{"formula": "low-density a-InGaZnO4 model with ρ = 4.75 g·cm⁻³", "case": "In atom (with a share of the trapped electrons; neighbours O at 2.15 and 2.28 Å; nearest metal In at 3.42 Å; 3.87 Å from the defect) at an O vacancy holding one H (charge -1; as H on metal; the missing O was bonded to 1 Ga and 2 Zn; nearest metals Ga at 1.8 Å, Zn at 2.3 Å, Zn at 2.7 Å, In at 3.1 Å and Ga at 3.8 Å)", "xc": "r2SCAN", "remark": "not checked against measurements; a learned potential made the glass; metals trap two of the electrons, and in HSE06 such forms are almost never as stable as charge +1; without the cell's charged background, about 0.2 eV higher per unit of positive charge; with the core hole its sign may differ", "In 1s binding energy shift in the initial-state approximation, relative to the In mean in the pristine film [eV]": -0.15, "initial-state ΔBE(In 1s) vs. the same atom without the defect [eV]": -0.56}